DFT-HSE06 predicts that the Feᵢ–Zn_Si complex in Si (charge -1, spin 3/2, about C3v symmetry, nucleus: Si with 4 Si at 2.35 to 2.36 Å, 4.61 Å from the atom with the most spin, mean of 3 alike) (remark: the isotropic part lacks core polarization) has an isotropic hyperfine interaction with the ²⁹Si nucleus of -2.80 MHz and a ²⁹Si anisotropic hyperfine parameter b (with A∥ = a + 2b) of -0.37 MHz.
PBEsol on HSE06 geometries predicts that the point defect Niᵢ in 4H-SiC (4H polytype, charge +2, spin 1, about C3v symmetry, nucleus: Si with 4 C at 1.87 to 1.93 Å, 3.78 Å from the atom with the most spin, mean of 3 alike) (remark: the isotropic part lacks core polarization) has an isotropic hyperfine interaction with the ²⁹Si nucleus of -5.55 MHz and a ²⁹Si anisotropic hyperfine parameter b (with A∥ = a + 2b) of -1.03 MHz.
DD-PBE0 on HSE06 geometries predicts that the point defect Fe_Si in β-Si₃N₄ (charge 0, spin 2, about Cs symmetry, nucleus: Si with 4 N at 1.73 to 1.74 Å, 3.02 Å from the atom with the most spin) (remark: the ground state is unsure; the isotropic part lacks core polarization) has an isotropic hyperfine interaction with the ²⁹Si nucleus of -2.78 MHz and a ²⁹Si anisotropic hyperfine parameter b (with A∥ = a + 2b) of -0.69 MHz.
DFT-HSE06 predicts that Ga on Si's site next to interstitial H in α-quartz SiO2 [P3221] (charge +1, spin 1/2, about C1 symmetry, nucleus: Si with 4 O at 1.58 to 1.70 Å, 1.7 Å from the atom with the most spin) (remark: HSE06, which gave the structure, may spread the hole too far; the isotropic part lacks core polarization) has an isotropic hyperfine interaction with the ²⁹Si nucleus of 29.9 MHz and a ²⁹Si anisotropic hyperfine parameter b (with A∥ = a + 2b) of 0.66 MHz.